m-HfO2(-111) with surface hydroxyls present as bridging OH (2.3 nm⁻²) and terminal OH (2.3 nm⁻²), reaction C3H9OSi* + H* → C3H10OSi at a full inhibitor layer of (dimethylamino)trimethylsilane (bound by SiMe3(NMe2) + H* → SiC3H9* + C2H7N; 3.1 per nm²), surface cell area 1.31 nm²
functional: rev-vdW-DF2//r2SCAN+rVV10
remark: r2SCAN+rVV10 missed its lab check on layers' densities and losses
energy change of reaction, with the products still adsorbed: 0.58 eV
reaction energy with products at infinite separation: 1.66 eV
energy of desorption of the volatile product: 1.08 eV

TiN(111) surface with a full O monolayer at bulk-continuation N sites, one in three O present as O-H, reaction Ru(PhEt)(Et-chd) → C16H21Ru* + H* (by C-H scission; Ru(PhEt)(Et-chd) = (1-ethyl-1,4-cyclohexadiene)(ethylbenzene)ruthenium), surface cell area 0.93 nm²
functional: rev-vdW-DF2//r2SCAN+rVV10
remark: not checked against measurements
ΔE_rxn (separated reactants → adsorbed products): 1.13 eV

bare tungsten(110), reaction C4H12NSi* → CH3* + C3H9NSi* at a full inhibitor layer of bis(dimethylamino)dimethylsilane (bound by SiMe2(NMe2)2 → SiC4H12N* + C2H6N*; 1.3 per nm²), surface cell area 1.48 nm²
functional: optB88-vdW//r2SCAN+rVV10
remark: r2SCAN+rVV10 missed its lab check on layers' densities and losses; the products may lie far above their lowest places
energy change of reaction, with the products still adsorbed: 0.49 eV

bare Cu(111), reaction Ru(EtCp)2 → C14H17Ru* + H* (by C-H scission; Ru(EtCp)2 = bis(ethylcyclopentadienyl)ruthenium) at a full inhibitor layer of 1,2,4-triazole (bound by triazole → C2H2N3* + ½ H2; 5.4 per nm²), less one molecule per cell,, 1.48 nm² cell
functional: r2SCAN+rVV10
remark: not checked against measurements; the inhibitors move aside, over an unknown barrier
ΔE_rxn (separated reactants → adsorbed products): 0.88 eV

bare ruthenium(0001), reaction HfCl4 → HfCl3* + Cl* at a full inhibitor layer of 1,3-diisopropylimidazol-2-ylidene (bound by IiPr → C9H15N2* + ½ H2; 1.9 per nm²), surface cell area 1.57 nm²
functional: rev-vdW-DF2//r2SCAN+rVV10
remark: not checked against measurements; the inhibitors move aside, over an unknown barrier
ΔE_rxn (separated reactants → adsorbed products): -0.46 eV

α-cristobalite SiO2(101) slab terminated with chlorine at 4.9 atoms/nm², reaction Cl* + Hf(NEtMe)4 → NEtMe* + HfCl(NEtMe)3 (Hf(NEtMe)4 = tetrakis(ethylmethylamido)hafnium), surface cell area 1.63 nm²
functional: rev-vdW-DF2//r2SCAN+rVV10
remark: not checked against measurements; the gaseous product is hardly bound there
ΔE_rxn (separated reactants → adsorbed products): -0.22 eV

bare molybdenum(110), reaction MoO2Cl2 → MoOCl2* + O* at a full inhibitor layer of pyridine (bound by pyridine → C5H4N* + ½ H2; 4.6 per nm²), surface cell area 1.54 nm²
functional: rev-vdW-DF2//r2SCAN+rVV10
remark: not checked against measurements; other bonds change too; the inhibitors move aside, over an unknown barrier
ΔE_rxn (separated reactants → adsorbed products): -2.80 eV

Si(110), with one H on each top Si atom, reaction Ru(dmbd)(CO)3 → Ru(dmbd)(CO)2* + CO (Ru(dmbd)(CO)3 = tricarbonyl(2,3-dimethylbutadiene)ruthenium), 1.25 nm² cell
functional: ωB97M-V//r2SCAN+rVV10
remark: not checked against measurements
ΔE_rxn (separated reactants → adsorbed products): 0.38 eV
ΔE_r for non-interacting reactants going to non-interacting products: 0.55 eV
energy of desorption of the volatile product: 0.16 eV